amorphous indium zinc oxide with an atomic In:Zn ratio of 5:1, O atom (neighbours Zn at 1.94 Å (which has 4 O), In at 2.05 Å (5 O), In at 2.20 Å (6 O), In at 2.27 Å (6 O)), quenched, defect-free, sample ID 7 / LAK ΔSCF on r²SCAN geometries (remark: not checked against measurements; a learned potential made the glass) / O 1s binding energy relative to the average for oxygen in the defect-free film -0.03 eV